## NH-terminated TiN(111) with NH at every N site of the next layer, reaction N-H* + AlMe2(OiPr) → N-AlMe(OiPr)* + CH4 (first ligand exchange), 0.93 nm² cell
r2SCAN+rVV10 results
remark: not checked against measurements
pre-reaction adsorption energy, negative when bound: -1.39 eV
overall reaction energy, from separated reactants to separated products: -2.25 eV
pre-desorption reaction energy, from separated reactants to adsorbed products: -2.47 eV
energy required to desorb the gaseous product: 0.22 eV

## Mo3Al (No. 223), Cr3Si-type structure, in tension along [100], other stresses relaxed
r2SCAN meta-GGA results
remark: not checked against measurements; approximate; only a few wavevectors were tested
ideal strength (true stress, limited by phonon instability): 38.8 GPa
nominal tensile strain at the onset of instability: 18.5 %

## rock salt ZnO with Na on 4.17% of the cation sites and Ga on 4.17% of the cation sites, stress-free, one quasi-random Zn44Na2Ga2O48 cell
r2SCAN+rVV10 results
mean atomic charge of Zn from Bader analysis: 1.33 e
mean atomic charge of Ga from Bader analysis: 1.96 e
mean atomic charge of Na from Bader analysis: 0.85 e
mean atomic charge of O from Bader analysis: -1.34 e

## amorphous In-Ga-Zn oxide (In:Ga:Zn = 1:1:2), O atom (bonded to 1 Ga and 2 Zn at 1.80 to 1.93 Å), defect-free, quenched sample 7
r2SCAN meta-GGA results
remark: such values missed their lab check; a learned potential made the glass
¹⁷O QCC (C_Q): -4.45 MHz
quadrupolar asymmetry parameter ηQ: 0.74

## reaction Sc(Me-amd)3(g) + SiH4(g) → ScSi(s) + 3 C2H2(g) + 6 HCN(g) + 19/2 H2(g), Me-amd: N,N'-dimethylacetamidinate
r2SCAN+rVV10//rev-vdW-DF2 results
remark: this method missed its lab check, putting depositions too far uphill
electronic energy change of the reaction, ΔE: 22.70 eV
Gibbs free energy of reaction at 200 °C and 1 bar partial pressure of each gas: 9.36 eV
Gibbs free energy of reaction at 300 °C and 1 bar partial pressure of each gas: 7.08 eV
Gibbs free energy of reaction at 400 °C and 1 bar partial pressure of each gas: 4.78 eV

## rutile TiO2 with 1 Zn for Ti and 2 F for O in 16 formula units, lowest arrangement found, stress-free, space group C2/m, the ideal rutile cell's axes a ≤ b
PBEsol on r2SCAN+rVV10 geometries results
remark: not checked against measurements
avg. Ti Born effective charge (BEC, aa component): 5.96 e
mean Born charge of titanium in the b direction: 5.96 e
site-averaged BEC of Ti along c: 7.39 e
avg. Zn Born effective charge (BEC, aa component): 2.67 e
mean Born charge of zinc in the b direction: 2.67 e
site-averaged BEC of Zn along c: 2.74 e

## a-In-Zn-O (cation ratio In:Zn = 1:3), O atom (bonded to 1 In and 3 Zn; 3.94 Å from the defect) at interstitial H (charge -1; as a hydroxyl; nearest metals Zn at 2.5 Å, Zn at 2.6 Å, Zn at 2.7 Å, Zn at 2.7 Å and Zn at 2.8 Å)
r2SCAN meta-GGA results
remark: such values missed their lab check; a learned potential made the glass; it may ionize in a larger cell; metals trap two of the electrons, and in HSE06 such forms are almost never as stable as charge +1; includes a lasting rearrangement of the glass
¹⁷O QCC (C_Q): -1.40 MHz
quadrupolar asymmetry parameter ηQ: 0.77

## a-In-Ga-O (cation ratio In:Ga = 1:2), In atom (bonded to 5 O; to 6 O without the defect; 2.05 Å from the defect) at an O vacancy (charge +2; the missing O was bonded to 1 In and 2 Ga; nearest metals In at 2.1 Å, Ga at 2.2 Å, Ga at 2.4 Å, Ga at 3.0 Å and Ga at 3.7 Å)
r2SCAN meta-GGA results
remark: not checked against measurements; a learned potential made the glass; includes a lasting rearrangement of the glass; without the cell's charged background, about 0.2 eV higher per unit of positive charge; with the core hole its sign may differ
initial-state In 1s core-level shift (CLS) from the mean In binding energy in the defect-free film: 0.08 eV
In 1s binding energy shift without final-state effects, relative to the same atom in the absence of the defect: 0.35 eV

## silicon (100)-(2×1) surface whose dimers each carry one NH2 and one H, with NH2 always on the same side of the row, etch step (*Si)2(*SiH)Si(NH2) + HCl(g) → (*Si)(*SiH)SiCl(NH2) + *SiH (HCl breaking the Si-Si back bond), 1.18 nm² cell
r2SCAN+rVV10 results
dipole moment change Δμz per cell (z pointing out of the surface, after minus before the step, any volatile product removed): -0.05 e Å

## amorphous Ga-Zn oxide (Ga:Zn = 1:2), O atom (of a hydroxyl; neighbours Zn at 2.00 Å (which has 4 O), Zn at 2.03 Å (3 O), Zn at 2.05 Å (4 O); H at 0.998 Å; 1.0 Å from the defect) at interstitial H (charge -1; as a hydroxyl; nearest metals Zn at 2.4 Å, Zn at 2.4 Å, Zn at 2.4 Å, Zn at 2.7 Å and Ga at 2.9 Å)
LAK ΔSCF on r2SCAN geometries results
remark: a learned potential made the glass; it may ionize in a larger cell; metals trap two of the electrons, and in HSE06 such forms are almost never as stable as charge +1; includes a lasting rearrangement of the glass; without the cell's charged background, about 0.2 eV higher per unit of positive charge
O 1s XPS binding energy shift vs. the mean over O atoms in the defect-free film: 0.98 eV

## amorphous In-Ga oxide (In:Ga = 2:1), O atom (bonded to 3 In and 1 Ga at 2.11 to 2.32 Å), defect-free, quenched sample 7
HSE06 on r2SCAN geometries results
remark: such values missed their lab check; a learned potential made the glass
¹⁷O QCC (C_Q): -2.68 MHz

## hydroxyl-terminated monoclinic HfO2(-111) with 2.3 terminal and 2.3 bridged OH per nm², band of the bend of OH bonded to two Hf (the lower in wavenumber of 2 such; 3 modes per cell) at the reacting site before the step O-H* + TaCl5 → O-TaCl4* + HCl, 1.3 nm² cell
r2SCAN+rVV10 results
remark: such values missed their lab check in r2SCAN+rVV10
harmonic frequency ω of the band's lowest-frequency mode: 923 cm⁻¹
harmonic vibrational frequency of the band's highest mode: 944 cm⁻¹

## wurtzite zinc monoxide, Cu_Zn–Si_Zn, in its lowest form at each charge
HSEsol results
remark: not checked against measurements
(2+/+) double donor level above the valence band: 1.75 eV
pressure dependence of the (+2/+1) level above EV, d(ET − EV)/dP: -7 meV/GPa
d(EC − ET)/dp, +2/+1 level: 21 meV/GPa

## the gas-phase dissociative ionization e⁻ + YCl3(py) → YCl3 + pyridine⁺ + 2 e⁻, py: pyridine
PBE0-D3(BJ)//ωB97X-D3(BJ) results
remark: not checked against measurements
minimum energy thermochemically required for the reaction at 0 K: 10.57 eV

## a-Ga-Zn-O (cation ratio Ga:Zn = 5:1), Ga atom (neighbours O at 1.87, 1.89, 1.99, 2.04 and 2.09 Å; nearest metal Ga at 2.80 Å; 2.22 Å from the defect) at an O vacancy holding two H (charge +1; as two H on metals; the missing O was bonded to 2 Ga and 1 Zn; nearest metals Ga at 1.8 Å, Ga at 2.2 Å, Zn at 2.3 Å, Ga at 2.9 Å and Ga at 3.2 Å)
r2SCAN meta-GGA results
remark: a learned potential made the glass; the structure isn't a minimum in HSE06; this method's Ga and In couplings were 30 to 70% too small in two measured radicals; the isotropic part lacks core polarization; this form is never the stable one in HSE06
⁶⁹Ga isotropic hyperfine coupling constant: -11.3 MHz
smallest-magnitude ⁶⁹Ga A-tensor principal value: -8.3 MHz
principal ⁶⁹Ga hyperfine coupling constant of intermediate magnitude: -12.4 MHz
largest-magnitude ⁶⁹Ga A-tensor principal component: -13.3 MHz

## a-In–Ga–Zn–O with cation ratio In:Ga:Zn = 2:1:3, O atom (bonded to 2 In and 2 Zn; 3.56 Å from the defect) at interstitial H (charge -1; as a hydroxyl; nearest metals In at 2.3 Å, In at 2.5 Å, Zn at 2.5 Å, Zn at 2.6 Å and Zn at 2.7 Å)
r2SCAN meta-GGA results
remark: such values missed their lab check; a learned potential made the glass; metals trap two of the electrons, and in HSE06 such forms are almost never as stable as charge +1
¹⁷O QCC (C_Q): 3.25 MHz
quadrupolar asymmetry parameter ηQ: 0.26

## cuprite red copper oxide, N_O–V_O, charge -1, Cs but nearly C3v symmetry, local vibrational mode: the highest of 3
r2SCAN meta-GGA results
remark: its lab check passed, but had no case like this; the structure may be metastable in r2SCAN
harmonic wavenumber ν̃: 713 cm⁻¹
harmonic vibrational frequency with the defect's ¹⁴N replaced by ¹⁵N: 694 cm⁻¹

## a-In-Ga-O (cation ratio In:Ga = 3:1), O atom (bonded to 4 In at 2.11 to 2.19 Å), defect-free, quenched sample 6
r2SCAN meta-GGA results
remark: such values missed their lab check; a learned potential made the glass
¹⁷O QCC (C_Q): -1.95 MHz
quadrupolar asymmetry parameter ηQ: 0.56

## the transition state of the gas-phase ligand exchange Co(CH2CHCH2)(CO)3 + SiH2I2 → CoI(CO)3 + SiH2ICH2CHCH2, triplet path
ωB97X-D3(BJ) results
r(Co–C) for the bond being broken: 2.15 angstrom
Mayer bond order of the breaking Co–C bond: 0.73
r(Si–I) for the bond being broken: 2.45 angstrom
Mayer bond order of the breaking Si–I bond: 1.03
Co-I distance (forming bond): 3.01 angstrom
MBO of the forming Co–I bond: 0.26

## a 4-atom Al cluster on bare C54-TiSi2(001), lowest form found, unreacted with the surface
r2SCAN+rVV10 results
remark: this method missed its lab check; rests on an intact structure that is metastable against reacting with the surface; the thin slab distorts; the surface is metastable, as it has a lower form
island binding energy per atom with respect to well-separated adatoms (> 0 if bound): 0.42 eV
ΔE for detaching one adatom to infinite separation on the surface: 0.45 eV

## bare Ir(111), O atom (bonded to N) of intact adsorbed Co(CO)3(NO), coverage 0.98 per nm²
r2SCAN ΔSCF on r2SCAN+rVV10 geometries results
remark: not checked against measurements; at best metastable, as a reacted form is lower; a charge-transfer final state, so the main line may lie higher
O 1s binding energy shift relative to O bonded to N in gas-phase Co(CO)3(NO) (work function of the adsorbate-free surface added): -1.94 eV
electronic relaxation part of the work-function-corrected oxygen 1s XPS shift vs. O attached to N in Co(CO)3(NO) vapour (Φ of the adsorbate-free surface added): -2.74 eV

## OH on the clean SrO-terminated tetragonal SrTiO3(001) surface, coverage 0.83 per nm², intact
RPBE-D3//r2SCAN+rVV10 results
remark: not checked against measurements; the real surface's reconstruction is left out
adsorption energy, negative when adsorption is favourable: -1.86 eV

## 4H-carborundum, Cl_C, 4H polytype, hexagonal (h) C site, charge -1, no free-carrier scattering, 1e20 defects/cm³, averaged over directions
r2SCAN + T-matrix and Boltzmann transport results
remark: this method missed its lab check on dopants that give free carriers; the defect's scattering is probably a little low
lattice thermal conductivity κL at 300 K including only the force-constant perturbation of the defect: 241 W/m-K

## Ti2CN (No. 141), Au_Ti, an ordered alloy
r2SCAN meta-GGA results
q_Bader(Au): 0.25 e
Au site moment, m(Au): 0 Bohr magnetons
trace of the relaxation volume tensor: 7.5 Å³
nearest Au–C separation: 2.04 angstrom
nearest Au–N separation: 2.39 angstrom

## Si–N scission of a water-solvated silicon nitride cluster (Si(NH2)F2-N(SiH3)2) by H3PO4 in combination with the H3O⁺ cation, 3 further explicit waters, etchant at 1 mol/L, its parts already together, an alternative to the lowest path found, associative path
ωB97M-V/SMD//B3LYP-D4 results
remark: this method missed its lab check; rough, as a constrained structure stands in for a saddle; ωB97M-V's Si-N barriers are far below those from measured etch rates
Δ‡G at 25 °C (greatest increase from the reactants or any preceding local minimum): 48.3 kJ mol⁻¹

## tetragonal tin(II) oxide, V_O–H_i, charge +1, Cs but nearly D2d symmetry, local vibrational mode: the 2nd highest of 3
r2SCAN meta-GGA results
remark: the H fills the vacancy; less sure, as it changed much in a smaller cell
fraction of the mode's kinetic energy localized on the defect's H atom: 0.93
mode kinetic energy fraction on O at 2.61 Å from the defect's H: 0.03
mode kinetic energy fraction on O at 2.65 Å from the defect's H: 0.02
angle between the c axis and the displacement of the defect H atom: 88 deg

## alpha-beryllium monoxide, Ta_i
r2SCAN with HSE06 band edges results
remark: a lower state may be missing; not converged with the cell's size; spin-orbit coupling matters here, and is left out; less sure for a partly filled d or f shell; an unsure finite-size correction; the host's gap may be too narrow
(2-/3-) triple acceptor level above the valence band: 8.75 eV
(2-/3-) triple acceptor level below the conduction band: 0.82 eV

## dissociation of SiCl2I* into SiCl2* and I* on the Si-terminated HfSi(210) surface (lattice parameters b < c < a)
optB88-vdW//rev-vdW-DF2 results
remark: the same calculation in rev-vdW-DF2 missed its lab check
intrinsic activation energy of the surface step, from the adsorbed reactant: 0.08 eV

## reaction Ni(tmeda)Cl* → Ni(tmeda)* + Cl* on Ni/Si-terminated NiSi(010) (axes b < a < c), tmeda: tetramethylethylenediamine
RPBE//rev-vdW-DF2 results
remark: may include a sideways shift of the top layer, which this method favours; only an estimate, as no saddle converged
intrinsic activation energy of the surface step, from the adsorbed reactant: 0.08 eV

## Ga_Si near the Si3N4/Al0.25Ga0.75N polar-face interfaces, 1.9 Å into the amorphous Si3N4 from interface 1, the metal face, (0001), of Al0.25Ga0.75N against Si3N4, at a site bonded to 4 N
r2SCAN meta-GGA results
remark: one site in one model; a metastable level in HSE06; the glass itself may hold the carrier; the defect moves or rebonds away from this site; the same calculation in HSE06 missed its lab check
0/-1 CTL relative to the Al0.25Ga0.75N VBM: 0.74 eV

## Ni(CO)4_ad → Ni(CO)3_ad + CO_ad on H-precovered NiSi2(111) (Si-term., 5.2 H_ad/nm²), 1.15 nm² cell
rev-vdW-DF2 results
remark: this method missed its lab check on clean surfaces' barriers
ΔEa,app (covered − clean), with gas-phase reference states: -0.06 eV

## SiO2/4H-SiC(1-100), C atom (bonded to 1 H at 1.09 Å and 3 Si at 1.88 Å; bonded to the added H; 4.0 Å into the 4H-SiC from the interface) at interstitial H (charge +1; 2.9 Å into the 4H-SiC from the interface) in a stack
HSE06 hybrid DFT results
remark: one small model of the interface
carbon partial atomic charge (IAO scheme, ground state): -0.92 e